* K3AuGe4 (Pmmn, #59), (100) surface plane, 6.6 Å film: PBEsol average nearest-neighbour interatomic distance 2.757 angstrom, geometric slab thickness excluding atomic radii 5.258 angstrom, shortest interatomic contact 2.529 angstrom
* YPbPS, (110)-oriented film, about 12 Å thick (on the ordered crystal's own axes), with Bi for the outermost Y: HSE06 VBM depth below vacuum 3.77 eV
* K3NbSe4 (R3c, #161): PET-OMat-S (machine-learned potential) arithmetic mean of the Voigt and Reuss shear moduli 7.79 GPa, Young's modulus (Voigt–Reuss–Hill average) 19.77 GPa, single-crystal elastic constant C11 26.47 GPa, single-crystal elastic constant C12 8.87 GPa, single-crystal elastic constant C13 8.69 GPa, single-crystal elastic constant C33 23.62 GPa
* ordered Hf0.5Zr0.5O2 (Pmmn, #59), (010) surface plane, 7.1 Å film: LDA VBM depth below vacuum 6.33 eV